Simulation summary

amorphous-phase In₂O₃, 12 O atoms (those within 4 Å of the defect) at interstitial H (charge -1; as H on metal; nearest metals In at 1.8 Å, In at 2.2 Å, In at 2.8 Å, In at 3.4 Å and In at 3.5 Å) by r2SCAN (remark: not checked against measurements; a learned potential made the glass; usually not the lowest form at this charge; without the cell's charged background, about 0.2 eV higher per unit of positive charge) -> mean initial-state O 1s binding-energy shift (relative to the same atoms without the defect) -0.07 eV
Cl-terminated Si(001)-(2×1) under −1.5% biaxial strain, reaction GeH4(g) + Cl* → H* + GeH3Cl(g) (exchange with a surface group; the two bonds swap partners) at a surface Si atom, 2.29 nm² cell by RPBE//r2SCAN+rVV10 (remark: not checked against measurements; includes a rearrangement after desorption) -> overall barrier (largest rise from any state to a later one, desorption included) 2.25 eV
non-crystalline In–Ga–Zn oxide with [In]:[Ga]:[Zn] = 2:2:1, O atom (bonded to 3 In; 3.95 Å from the defect) at interstitial H (charge -1; as H on metal; nearest metals In at 1.8 Å, In at 2.0 Å, Ga at 2.8 Å, In at 3.1 Å and Zn at 3.2 Å) by r2SCAN (remark: such values missed their lab check; a learned potential made the glass; usually not the lowest form at this charge) -> quadrupole coupling C_Q of ¹⁷O 4.79 MHz, field-gradient asymmetry η 0.45
(100) germanium with a 2×1 dimer reconstruction and every dimer atom singly H-terminated, etch step (*Ge)2(*GeH)GeH + HF(g) + HF(g) → (*Ge)2(*GeH)GeF + HF(g) + H2(g) (HF replacing H, with a second HF as the proton's relay), 1.28 nm² cell by HSE06-D3(BJ)//r2SCAN+rVV10 (remark: its k-points omit Γ, so the gap may be too wide) -> lowest unoccupied level of the slab (after the step, with any gaseous product gone, relative to vacuum) -3.67 eV
vitreous Nb₂O₅, reaction Nb-O + H2O → Nb-OH + H-O of one molecule with one Nb-O bond, at the bond with the lowest transition state found by r2SCAN+rVV10 (remark: barely checked against measurements; a learned potential made the glass; probably about 0.2 eV too low, to judge by coupled cluster on molecules; the search is unsure in glasses with a metal; the molecule may have easier ways to react; the attacked bond doesn't fully break) -> activation barrier (from the molecule's lowest state beside the bond) 0.72 eV
amorphous-phase InGaZnO₄, In atom (bonded to 5 O; to 6 O without the defect; 2.37 Å from the defect) at an O vacancy holding one H (charge +1; as H on metal; the missing O was bonded to 2 In, 1 Ga and 1 Zn; nearest metals Ga at 2.0 Å, In at 2.3 Å, Zn at 2.3 Å, In at 2.4 Å and Zn at 3.3 Å) by HSE06 on r2SCAN geometries (remark: such values missed their lab check, which had only other elements; a learned potential made the glass; the sign means little, as η is near 1) -> quadrupole coupling C_Q of ¹¹⁵In 221 MHz
α-cristobalite SiO2(101) with 4.9 single silanols per nm², band of the O-H stretch of weakly hydrogen-bonded OH bonded to Si (2 modes per cell) at the reacting site after the step O-H* + Si(nPr)Cl3 → O-Si(nPr)Cl2* + HCl, 1.6 nm² cell by r2SCAN+rVV10 (remark: not checked against measurements; the product may have lower forms) -> infrared intensity (per cell, field normal to the surface) 130 km/mol
gas-phase reaction GaH2(OEt) → GaH + EtOH by transition-state theory on CCSD(T)//PBE0-D3(BJ) (remark: not checked against measurements) -> log10 of the high-pressure rate constant in s⁻¹ (200 °C) -12.6, log10 of the high-pressure rate constant in s⁻¹ (300 °C) -8.0, log10 of the high-pressure rate constant in s⁻¹ (400 °C) -4.8
TiN (space group No. 225), free-standing wire, 0.96 nm across and running along [100],, 32 atoms per repeat, as Ti16N16 by r2SCAN -> share of the bulk's bonds lost in the ideal cut (bonds of up to 2.54 Å) 17 %, share of undercoordinated atoms in the ideal cut 75 %
the gas-phase dissociative ionization e⁻ + C2F5Cl → CF2Cl + CF3⁺ + 2 e⁻, parent molecule: chloropentafluoroethane by CCSD(T)//ωB97X-D3(BJ) -> thermochemical threshold energy at 0 K 13.05 eV
cassiterite (SnO₂), Au substitutional on Sn, with the pure elements as reservoirs by rev-vdW-DF2 with HSE06 band edges (remark: not checked against measurements) -> formation energy with Fermi level in mid gap 5.51 eV, most stable charge with Fermi level in mid gap 1 e
amorphous In-Ga-Zn oxide (In:Ga:Zn = 1:1:2), Ga atom (neighbours O at 1.83, 1.88 and 1.89 Å; H at 1.55 Å; nearest metal In at 2.89 Å; 1.55 Å from the defect) at an O vacancy holding one H (charge -1; as H on metal; the missing O was bonded to 2 Ga and 1 Zn; nearest metals Ga at 1.6 Å, Zn at 2.0 Å, In at 3.0 Å, Zn at 3.2 Å and Zn at 3.4 Å) by LAK on r2SCAN geometries (remark: such values missed their lab check; a learned potential made the glass; it may ionize in a larger cell; metals trap two of the electrons, and in HSE06 such forms are almost never as stable as charge +1; includes a lasting rearrangement of the glass) -> quadrupole coupling C_Q of ⁷¹Ga -23.0 MHz, field-gradient asymmetry η 0.62